DFT results

compound & symmetry & case & method & remark & Nb-rich equilibrium activation enthalpy of diffusion via V_Nb, with its most stable site as the zero of energy [eV] & activation energy for Nb-vacancy-mediated diffusion at equilibrium under N-rich conditions, referenced to the most stable site [eV] \\
\hline
Nb$_{4}$N$_{3}$ & I4/mmm & Mo solute, rich limits set by the pure elements or spontaneous vacancies, ignoring other compounds & RPBE on r2SCAN geometries & the same calculation in r2SCAN missed its lab check & 4.76 & 3.39 \\
niobium nitride & P$\bar{6}$m2 & Re solute, rich limits set by the pure elements or spontaneous vacancies, ignoring other compounds & DFT-r2SCAN & this method missed its lab check & 6.69 & 4.04 \\